monoclinic BiCu12Cd5InGe5Te24 (C2) / HSEsol / net magnetic moment: 0.00 μB per atom
rhombohedral K2Y2S3 (R-3m) / rev-vdW-DF2 / density: 2.95 g/cm³ / energy above competing phases: 26 meV/atom / states at Fermi level: 0.31 per eV per atom
tetragonal Ca9Nb2O9 (I4/mmm), (110) face / DFT (r2SCAN) / surface energy: 0.92 J/m²
hexagonal ZrCl2 (P63/mmc) / r2SCAN+D4 / formation energy: -2.02 eV per atom [expt.: ZrCl2 (phase not stated): formation enthalpy = -1.734 eV/atom (298.15 K)]
hexagonal ZnRe2N4 (P63/mmc) / DFT (r2SCAN) / density: 10.43 g/cm³ / energy above competing phases: 13 meV/atom / cohesive energy: 5.27 eV/atom
Ca5Ge3O11 (C2/m), (011) surface / DFT (r2SCAN) / surface energy: 0.85 J/m²
trigonal Sr9O6N2 (P-31m), (2-1-12) face / DFT (r2SCAN) / ionization potential: 2.41 eV
LiSrGaN2 (C2/m) / DFT (r2SCAN) / formation energy: -0.75 eV per atom